{"compound": "monoclinic Zr2V2B3", "space_group": "C2/m", "system": "using the Zr2V2C3 cell parameters", "method": "PBEsol", "density of states within about 0.2 eV of the Fermi energy [states/eV per atom]": 0.813}